Simulation summary

According to DFT (PBEsol), rhombohedral Hf$_3$O$_{10}$Si$_2$ [No. 166] has a calculated energy band gap of 2.05 eV.
At the DFT (r2SCAN) level, tetragonal Al$_4$Ba [No. 139] (-0.75% biaxial strain in the (001) plane) shows a lowest zone-center optical phonon frequency (negative if imaginary) of 82.89 cm-1.
At the DFT (r2SCAN) level, karelianite (vanadium sesquioxide) (at 3 GPa) shows a unit-cell parameter a of 4.959 Å, a unit-cell edge length c of 13.99 Å, a ρ$_{calc}$ of 5.012 g/cm³, a mean nearest-neighbor separation of 1.964 Å, a shortest center-to-vertex distance in the O coordination polyhedron of 1.964 Å and a distance from O to its farthest first-shell neighbor of 2.061 Å. In experiments on V2O3 (R-3c) at ambient pressure, the density is 4.87 g/cm³ (293 K). In experiments on V2O3 (karelianite, R-3c) at ambient pressure, a = 4.954, c = 14.008 Å.
At the DFT (PBEsol) level, orthorhombic BeHg$_3$Se$_2$Te$_2$ [No. 35] shows a formation energy from the elements of -0.23 eV per atom.
At the MS-PBEl level, triclinic ordered LaTa$_{0.5}$Nb$_{0.5}$O$_4$ [No. 2] (remark: doubtful: it includes the strain energy of another functional's geometry) shows a formation energy from the elements of -3.17 eV per atom.
At the hybrid DFT (HSE06) level, trigonal P$_2$Se [No. 164] shows a calculated energy band gap of 0.00 eV.
According to hybrid DFT (HSE06), tetragonal Co$_3$MnNi$_3$Pt [No. 99] (remark: doubtful: the cell isn't fully relaxed) has an atomic volume of 12.6 Å^3/atom.
At the mBJ level, monoclinic CaGe$_8$Mg$_3$O$_{20}$ [No. 6] shows an energy at which optical absorption first reaches 10 per micrometre of 6.319 eV, a spectral reflectance at 589 nm of 7.193 %, a refractive index at 589 nm of 1.733, an extinction coefficient k at 589 nm of 0.000, a refractive index at 193 nm of 2.020 and an extinction coefficient k at 193 nm of 0.169.
According to SG4, Ba2CaCu2Tl2O8 [I4/mmm] (at 12 GPa) has a density of electronic states g(E) within roughly 0.4 eV on either side of the Fermi level of 0.154 states/eV per atom.
At the DFT (PBEsol) level, U3Ru2NiAl3 [P-62m] shows a calculated energy band gap of 0.00 eV.
According to DFT (PBEsol), rhombohedral MgMnRu$_2$ [No. 166] (+3% biaxial strain in the (0001) plane, other dimensions held) has a mean nearest-neighbor separation of 2.570 Å, a shortest center-to-vertex distance in the Mg coordination polyhedron of 2.606 Å and a distance from Mg to its farthest first-shell neighbor of 2.651 Å.
At the PET-OMat-S (machine-learned potential) level, tetragonal P$_2$PtU [No. 129] (remark: without LO-TO splitting) shows a highest phonon wavenumber at q = 0 (without LO–TO splitting) of 331 cm-1.
According to vdW-DF3-opt2, tetragonal Cr$_2$C (dichromium carbide) [No. 140] has a density of electronic states g(E) within roughly 0.2 eV on either side of the Fermi level of 0.878 states/eV per atom.
According to DFT (PBEsol), tetragonal CoIr$_5$Ni$_2$ [No. 139] has an atomic volume of 12.9 Å^3/atom.
According to PET-OMAD-S (machine-learned potential), wurtzite gallium arsenide [No. 186] (+3% biaxial strain in the (11-20) plane) has an energy difference ΔE with respect to the unstrained lattice of 16.89 meV per atom and a mean biaxial stress (tension positive) of 3.790 GPa.
At the r2SCAN+rVV10 level, tetragonal CoMo$_2$Rh [No. 123] shows a calculated energy band gap of 0.00 eV.
At the DFT (r2SCAN) level, trigonal N$_3$V$_2$W [No. 143] (-1% biaxial strain in the (0001) plane) shows a density of electronic states g(E) within roughly 0.4 eV on either side of the Fermi level of 0.566 states/eV per atom, an energy difference ΔE with respect to the unstrained lattice of 4.337 meV per atom and a mean biaxial stress (tension positive) of -6.987 GPa.
At the hybrid DFT (HSE06) level, orthorhombic ordered KRbTe$_{0.5}$Se$_{0.5}$ [No. 74] shows a calculated energy band gap of 2.83 eV.
According to DFT (r2SCAN), Cs2SiH6 [Fm-3m] (+2% uniaxial strain along [001]) has an atomic volume of 17.3 Å^3/atom.
At the TM level, tetragonal CoNiSn$_2$Sr [No. 129] (+0.5% biaxial strain in the (001) plane) shows a density of electronic states g(E) within roughly 0.2 eV on either side of the Fermi level of 0.876 states/eV per atom.
At the vdW-DF3-opt1 level, orthorhombic CrV [No. 74] shows a density of electronic states g(E) within roughly 0.2 eV on either side of the Fermi level of 0.782 states/eV per atom and a mean carrier speed at the Fermi energy of 4.316 10⁵ m/s.
According to SevenNet-0 (machine-learned potential), orthorhombic O$_4$TaTi [No. 30] has a total energy with respect to the P21/c-ordered phase of 5.213 meV per atom.
According to PET-MAD-S 1.6+D3(BJ) (machine-learned potential), tetragonal AuC$_4$Cs$_2$Cu [No. 123] has a formation energy from the elements of 0.18 eV per atom.
According to DFT (PBEsol), orthorhombic ordered AlP$_{0.4}$As$_{0.2}$Sb$_{0.4}$ [No. 44] (at 6 GPa) has an atomic volume of 22.5 Å^3/atom.
According to CHGNet 0.3.0 (machine-learned potential), Zr3Nb3Ir2 [Pmm2] (+3.38% shear strain between [100] and [001]) has an energy difference ΔE with respect to the unstrained lattice of 2.247 meV per atom and a shearing stress (τ) of 1.140 GPa.
According to DFT (r2SCAN), rhombohedral Au$_3$Ba$_2$ [No. 166] has an atomic volume of 32.0 Å^3/atom.
According to OFR2, monoclinic AsGeLu$_4$Se$_2$ [No. 10] has a density of electronic states g(E) within roughly 0.2 eV on either side of the Fermi level of 0.205 states/eV per atom.
According to SevenNet-l3i5 (machine-learned potential), monoclinic AuIn$_4$Pd$_2$ [No. 12] has an atomic volume of 22.5 Å^3/atom.
At the DFT (PBEsol) level, triclinic La$_4$Ni$_3$O$_{10}$Pt [No. 2] shows a density of electronic states g(E) within roughly 0.4 eV on either side of the Fermi level of 0.218 states/eV per atom, a spin polarisation of the electronic states near the Fermi level of -31.70 % and a largest local spin magnetic moment μ$_{spin}$ of 1.264 μ_B.
According to DFT (r2SCAN), monoclinic BaP$_2$Pd$_2$ [No. 12] (at 3 GPa) has an atomic volume of 18.9 Å^3/atom.
According to DFT (PBEsol), CdAl2C [P63/mmc] (on the lattice of GaAl2C) has a bulk elastic modulus of 137 GPa.
According to hybrid DFT (HSE06), triclinic Al2SSeTe [#1] (P1 order with 52% unlike pairs) has an energy at which optical absorption first reaches 10 per micrometre of 3.976 eV, a spectral reflectance at 589 nm of 18.47 %, a refractive index at 589 nm of 2.508, an extinction coefficient k at 589 nm of 0.000, a refractive index at 193 nm of 2.460 and an extinction coefficient k at 193 nm of 1.960.